Calculated properties

At the HSE06 on r²SCAN geometries level, a Zn atom (bonded to 3 O and 1 H; to 4 O without the defect; 1.57 Å from the defect) at an O vacancy holding one H (charge -1; as H on metal; the missing O was bonded to 1 In and 2 Zn; nearest metals Zn at 1.6 Å, Zn at 1.8 Å, In at 1.8 Å, Zn at 2.8 Å and In at 2.9 Å) in amorphous 1:1:4 indium-gallium-zinc oxide (remark: such values missed their lab check; a learned potential made the glass; metals trap two of the electrons, and in HSE06 such forms are almost never as stable as charge +1) shows a nuclear quadrupole coupling constant C_Q of ⁶⁷Zn of 20.5 MHz.
According to ωB97M-V//r²SCAN+rVV10, the reaction Al* + 3 F* + H2O(g) → Al vacancy + AlF2(OH)(g) + HF(g) at a top Al atom (originally bonded to 5 F) on α-AlF3(01-12) at the pentacoordinated surface site (1.92 nm² slab cell) (remark: r2SCAN+rVV10 missed its lab check on which materials etch) has an overall reaction energy per atom removed of 5.90 eV.
According to r2SCAN meta-GGA, one impact of a neutral 25 eV Ne atom on Si(100)-2×1 fully covered by Br-Si-Si-Br dimers (θi = 0°, b = 0.93 Å from Br at +2.1 Å and 0.70 Å from Si at 0 Å relative to the top, T_slab = 0 K) (remark: not checked against measurements; one trajectory, not a mean) has a reaction energy for initial slab + free projectile → relaxed slab + outgoing species at rest of 5.16 eV.
At the HSE06 on r²SCAN geometries level, an O atom (bonded to 3 In and 1 Ga; 2.69 Å from the defect) at an O vacancy with one H 2.2 Å away (charge -1; as H on metal; the missing O was bonded to 4 In; the metals nearest to the vacant site are In at 1.8 Å, In at 2.0 Å, In at 2.4 Å, In at 2.6 Å and In at 3.7 Å) in amorphous 3:1:1 indium-gallium-zinc oxide (remark: such values missed their lab check; a learned potential made the glass; it may ionize in a larger cell; metals trap two of the electrons, and in HSE06 such forms are almost never as stable as charge +1) shows an electric quadrupole coupling constant C_Q of the O-17 nucleus of -3.51 MHz.
According to r²SCAN-D4//ωB97X-D3(BJ), the complex of In(C2H5)3 with Zn(C2H5)(CH3) formed when In(C2H5)2(CH3) and Zn(C2H5)2 exchange ligands in the gas phase (spin-zero state) (remark: not checked against measurements) has an enthalpy change from the free reactants at 298 K of -36.3 kJ/mol.
According to PBEsol on HSE06 geometries, an Y–Hf defect pair (Y(Al)–Hf(Al)) in sapphire (alumina) (charge 0, spin 1/2, about C3 symmetry, nucleus: Hf with 6 O at 2.04 to 2.14 Å, part of the defect and with the most spin) has an atomic spin population (Voronoi partitioning) of 0.462 electrons.
According to r²SCAN + one-dimensional multiphonon theory with HSE06 coupling, a H–vacancy defect pair (H(i)–Va(Si)) in β-silicon nitride (overall spin moment 0 μB when the defect charge is +1, 1 μB when it is 0, metastable arrangement when it is 0) (remark: the same atoms are lower as another defect; the spin is unsure; such values missed their lab check badly, and real capture can be far faster) has a hole-capture cross section of the 0 charge state at 300 K, direct multiphonon process of 4.4e-16 cm².
At the dielectric-dependent range-separated hybrid r²SCAN level, vanadium on Sn's site in free-standing monolayer 1T-SnS2 (remark: a charge is only barely stable; such values missed their lab check) shows a (-1/-2) double acceptor level above the valence band of 3.54 eV, a (-1/-2) double acceptor level below the conduction band of 0.04 eV and a (-1/-2) charge transition level relative to the vacuum level of -4.48 eV.
According to HISS, oxygen vacancy near the SiO2/Ge(001) interface (distance to interface 2 = 1.7 Å, in a-SiO2, Si coordination number 2) (remark: one site in one model; shallow levels aren't counted) has a most stable charge state over the full Ge bandgap of 0.00 e.
According to HISS, V_Si near the interface of SiO2 on strain-relaxed Si0.5Ge0.5(001) (4.9 Å from interface 2 on the Si0.5Ge0.5 side, at a site with 2 Ge and 2 Si nearest neighbours) (remark: one site in one model; a nearby site is lower; a lower state of another sort isn't counted; not converged with the cell's size; the same calculation in HSE06 missed its lab check) has an effective correlation energy U for defect charge q = 0 of 0.76 eV.
At the HISS level, Ca incorporated on the In sublattice (Ca(In)) in bixbyite indium oxide (In site type: 6 × O at mean 2.18 Å, spin polarization 2 μB at q = +1 and 1 μB at q = 0) (remark: the same atoms are lower as another defect; the host also self-traps holes; from an extrapolated curve; such barriers missed their lab check, and real ones can be far lower) shows a classical hole-capture energy barrier from the crossing of the configuration-coordinate curves, initial charge 0 of 0.04 eV and a Marcus barrier for hole capture in charge state 0 of 0.05 eV.
According to transition-state theory on r²SCAN+rVV10, a single Sn atom adsorbed on monolayer 1T-HfS2 (remark: this method missed its lab check on barriers; may depend on the cell and k-mesh) has a surface-diffusion hop rate per path, lowest-barrier direction, 25 °C of 480000 s⁻¹, a surface-diffusion hop rate per path, lowest-barrier direction, 100 °C of 1.2e+07 s⁻¹, a surface-diffusion hop rate per path, lowest-barrier direction, 250 °C of 4.3e+08 s⁻¹ and a surface-diffusion hop rate per path, lowest-barrier direction, 400 °C of 3.2e+09 s⁻¹.